Computed values

When tetragonal BaMn2As2O (P4/mmm, no. 123) is calculated with AM05+U+SOC, the magnetization M is 0.00 Bohr magnetons per atom. We ran r²SCAN+rVV10 on tetragonal SrCu2SiSe4 (I-42m, no. 121) and found that its volume per atom is 22.5 Å³/atom. When trigonal WMoC (P-3m1, no. 164) is calculated with r²SCAN, the bulk resistivity at room temperature is 20.0 μΩ cm. When A15 Fe (Pm-3n) is calculated with SevenNet-l3i5 (machine-learned potential), the maximum zone-centre phonon frequency ω_max of the modelled cell is 213.1 cm⁻¹. We ran DFT-LDA on orthorhombic ordered Mo0.5W0.5Fe4 (Cmmm, no. 65) (remark: doubtful: it includes the strain energy of another functional's geometry) and found that its enthalpy of formation is 0.10 eV atom⁻¹. When tetragonal BaSrAg (I4mm, no. 107) is calculated with WC (remark: doubtful), the mean Fermi speed is 3.427 10⁵ m/s. When hexagonal BaAg2Al3 (P6/mmm, no. 191) is calculated with optB88-vdW, the volume per atom is 21.8 Å³/atom. When tetragonal GaAl2P3 (I-4m2, no. 119) (+1% biaxial strain parallel to (001)) is calculated with DD-r²SCANH, the calculated band gap Eg is 2.34 eV. We ran HSE on tetragonal MgIn2GeN4 (I-42m, no. 121) (-0.5% biaxial strain parallel to (100)) and found that its volume per atom is 13.5 Å³/atom. We ran r²SCAN on hexagonal MnIn (P6/mmm, no. 191) (-2% axial strain in the [11-20] direction) and found that its volume per atom is 21.1 Å³/atom. When Hf2Zr3Ga (P4/mmm) is calculated with PET-OMat-S (machine-learned potential), the enthalpy of formation is -0.14 eV atom⁻¹. When tetragonal Ta2NbSi2 (P4/mbm, no. 127) is calculated with r²SCAN, the lowest ω_opt(Γ) (< 0 if imaginary) is 65.50 cm⁻¹. We ran r²SCAN+SOC on rhombohedral InGa4As2Sb3 (R3m, no. 160) (+1.5% strain along the [0001] axis, no transverse cell relaxation) and found that its density of states within about 0.2 eV of the Fermi energy is 0.014 states/eV per atom. We ran r²SCAN+D3(BJ)-ATM on triclinic SiGeS2Se2 (P1, no. 1) (remark: doubtful: it includes the strain energy of another functional's geometry) and found that its excess enthalpy over a mechanical mixture of Cc GeSSe and Cc SiSSe is -4.374 meV atom⁻¹. We ran vdW-DF2 on PbCl2 (P21/m) (+1.5% biaxial strain in the (100) plane) and found that its ΔE vs. the undeformed cell is 1.268 meV atom⁻¹ and its average in-plane stress (σxx + σyy)/2 (tensile > 0) is 0.413 GPa. When tetragonal RbHS (I4/m, no. 87) is calculated with GGA-PBEsol (remark: doubtful: two programs disagree under PBEsol), the birefringence n∥ − n⊥ relative to the optic axis is -0.100.